Task: estimate the r2SCAN+rVV10 result for antipolar orthorhombic (Pbca) ZrO2 with Ga on 12.5% of the cation sites and compensating vacancies on 3.12% of the O sites (stress-free, one quasi-random Zr28Ga4O62 cell).
Answer: cell volume normalised by the number of cation sites 33.11 Å³

Task: estimate the r2SCAN+rVV10 result for substoichiometric antipolar Pbca ZrO2 missing 3.12% of its oxygen atoms, with the vacancies uncompensated (supercell of Zr32O62, σ_ij = 0 for all components).
Answer: cell volume normalised by the number of cation sites 33.52 Å³

Task: estimate the r2SCAN+rVV10 result for P42/nmc-phase HfO2 whose cation sites are 18.8% Lu and whose O sites are 4.69% vacant, the vacancies compensating the dopant (zero stress, one Hf26Lu6O61 special quasirandom structure (SQS)) (remark: the tetragonal cell is distorted, and is tetragonal only on average; nearer to cubic than to tetragonal).
Answer: cell volume normalised by the number of cation sites 33.13 Å³

Task: estimate the r2SCAN+rVV10 result for Zn-Hf co-doped wurtzite AlN with 16.7% Zn and 16.7% Hf on the cation sites ((0001) film, 0% biaxial strain, one Al32Zn8Hf8N48 SQS).
Answer: cell volume normalised by the number of cation sites 22.60 Å³, c/a ratio 1.573, average internal cell parameter u, in units of c 0.3868 and average biaxial film stress σ_f (compressive negative) 0.0 GPa

Task: estimate the r2SCAN+rVV10 result for Y- and Nb-codoped o-ZrO2 (Pca2₁), Y at 6.25% and Nb at 6.25% of the cation sublattice ((001) film, +2% biaxial strain, one Zr28Y2Nb2O64 SQS).
Answer: cell volume normalised by the number of cation sites 35.03 Å³, mean displacement of the anions along the polar axis from the cubic fluorite positions 0.255 angstrom and average biaxial film stress σ_f (compressive negative) 7.5 GPa

Q: What does r2SCAN+rVV10 give for Ba-substituted polar orthorhombic HfO2 with Ba on 3.12% of cation sites and 1.56% of the O sites vacant to compensate it (uniform cation-plane-crossing switching path through Pbcm (oxygen crosses), (001) film, ε_biax = +3%, one quasirandom Hf31BaO63 cell)?
A: The transition-state cell volume normalized per cation site is 33.68 Å³ and the computed energy gap (at the transition state) is 3.46 eV.

Q: What does r2SCAN+rVV10 give for Mg-Ti co-doped wurtzite GaN with 4.17% Mg and 4.17% Ti on the cation sites (zero stress, one Ga44Mg2Ti2N48 SQS supercell, best unconstrained minimum-energy path found for switching 48 f.u.)?
A: The transition-state cell volume normalized per cation site is 23.34 Å³, the axial ratio c/a of the saddle-point configuration is 1.640 and the computed energy gap (at the transition state) is 2.37 eV.

Q: What does r2SCAN+rVV10 give for Ti-doped polar orthorhombic ZrO2 (Pca2₁) with Ti on 6.25% of cation sites ((111) epitaxial film, -1% biaxial strain, alloy modeled by one Zr30Ti2O64 SQS, polarization reversal of 32 formula units along the lowest path found without constraints)?
A: The transition-state cell volume normalized per cation site is 33.67 Å³ and the computed energy gap (at the transition state) is 3.70 eV.